1. thermal ALD of Rh on Rh(111) from Rh(EtCp)(cod), then N2O, doses: 10 Pa for 2 s then 100 Pa for 10 s, with 5 s purges, cod: 1,5-cyclooctadiene: a mean-field microkinetic model on rev-vdW-DF2 (worse than guessing on published processes) (remark: this model missed its lab check; the model has no sink for the precursor's carbon, so any that stays limits growth; no sign that the precursor is stable; the precursor may go on decomposing, so the real window may end far lower; the film may be impure) upper temperature limit of the ALD window (scanned from 50 to 400 °C) 400 °C